Simulation summary

formula; space group; case; method; remark; result
SiO2(101) (α-cristobalite, single SiOH: 4.9 nm⁻²); -; "Cl atom (in C2H5Cl2HfO2; bonded to Hf; one of 2 alike) of the adsorbed product of the step O-HfCl3* + glycol → O-HfCl2(OCH2CH2OH)* + HCl (earlier: HfCl4 binds at O-H and loses Cl as HCl), adsorbate coverage of 0.61 per nm²"; r2SCAN on r2SCAN+rVV10 geometries; the product may have lower forms; "ground-state partial charge on Cl from Bader analysis -0.65 e; final-state partial charge on Cl from Bader analysis, including the charge of the core hole 0.09 e; increase in the adsorbate's Bader electron population with the core hole (an overestimate of the charge transfer) 0.14; peak-to-peak variation of the initial-state chlorine 2p3/2 shift among like atoms 0.25 eV"
free pair of neutral lithium and osmium atoms; -; for the lowest-energy unrestricted determinant found; scalar-relativistic r2SCAN; -; "net number of unpaired electrons at 1.5 Å 3; net number of unpaired electrons at 1.6 Å 3; net number of unpaired electrons at 1.8 Å 3; net number of unpaired electrons at 2 Å 3"
Zr; P6_3/mmc, No. 194; I1 stacking fault on (0001), biaxially stretched by 2% in the plane; PBEsol on r2SCAN geometries; not checked against measurements; fault energy per unit area 160 mJ/m²
CuAl; C2/m; off-center F on Al's site, the 4i Al site whose nearest neighbor is Cu at 2.43 Å, cell with β = 125°; r2SCAN + defect scattering theory; not checked against measurements; "Δρ0,avg/c in the dilute limit 20.9 μΩ cm per at.%; a-axis residual resistivity per atomic percent in the dilute limit 26.1 μΩ cm per at.%; b-axis residual resistivity per atomic percent in the dilute limit 16.6 μΩ cm per at.%; c-axis residual resistivity per atomic percent in the dilute limit 19.2 μΩ cm per at.%"